DFT results

amorphous germanium-selenium-sulfur (19 at.% Ge, 49 at.% Se and 32 at.% S) | r2SCAN+rVV10 (remark: a learned potential made the glass) | optical relative permittivity ε_opt: 5.63 | static permittivity εs: 6.94
amorphous iron-niobium-boron (70 at.% Fe, 5 at.% Nb and 25 at.% B) | r2SCAN meta-GGA (remark: a learned potential made the glass) | harmonic heat capacity at 500 K: 0.502 J g⁻¹ K⁻¹ | harmonic heat capacity at 600 K: 0.512 J g⁻¹ K⁻¹
amorphous Hf53Ta25Si22 oxide | r2SCAN+rVV10 (remark: a learned potential made the glass) | average Z*(Hf): 4.94 e | average Z*(O): -2.25 e | average Z*(Si): 3.68 e | average Z*(Ta): 5.44 e
amorphous InGaZnO4, C on O's site, mean over sites | HSE06 hybrid DFT (remark: this method failed its lab check; a learned potential made the glass; often metastable) | E(2+/+) - E_VBM: 2.73 eV | E_CBM - E(2+/+): -0.04 eV | E(+/0) - E_VBM: 2.64 eV | E_CBM - E(+/0): 0.05 eV | E(0/−) - E_VBM: 3.21 eV | E_CBM - E(0/−): -0.52 eV
amorphous Sn15.1In8.5Zn8.5Al6.6O61.3 | r2SCAN+rVV10 (remark: a learned potential made the glass) | material density: 5.94 g cm⁻³
amorphous Sb43Te57 | r2SCAN+rVV10 (remark: a learned potential made the glass) | harmonic heat capacity at 500 K: 0.198 J g⁻¹ K⁻¹ | harmonic heat capacity at 600 K: 0.198 J g⁻¹ K⁻¹
amorphous Si66Mg20Ge14 oxide | r2SCAN+rVV10 (remark: a learned potential made the glass; the cells have voids) | material density: 2.63 g cm⁻³
amorphous B14.8Si12.8Ca12.4O60.1 | r2SCAN+rVV10 (remark: a learned potential made the glass) | harmonic heat capacity at 100 K: 0.305 J g⁻¹ K⁻¹ | harmonic heat capacity at 150 K: 0.460 J g⁻¹ K⁻¹ | harmonic heat capacity at 200 K: 0.585 J g⁻¹ K⁻¹ | harmonic heat capacity at 250 K: 0.688 J g⁻¹ K⁻¹ | harmonic heat capacity at 300 K: 0.773 J g⁻¹ K⁻¹ | harmonic heat capacity at 400 K: 0.903 J g⁻¹ K⁻¹